| Crystal | Case | Theory | Remark | Core-level Zn 2p binding-energy shift (relative to its element's mean in the defect-free film) [eV] |
|---|---|---|---|---|
| InGaZnO4 in the amorphous state | Zn atom (neighbours O at 1.86, 2.07 and 2.10 Å; H at 1.59 Å; nearest metal Ga at 2.72 Å; 1.59 Å from the defect) at interstitial H (charge -1; as H on metal; nearest metals Zn at 1.6 Å, Zn at 1.7 Å, Ga at 2.5 Å, Ga at 2.8 Å and In at 3.5 Å) | HSE06 ΔSCF on r2SCAN geometries | not checked against measurements; a learned potential made the glass; usually not the lowest form at this charge; includes a lasting rearrangement of the glass; without the cell's charged background, about 0.2 eV higher per unit of positive charge | 0.49 |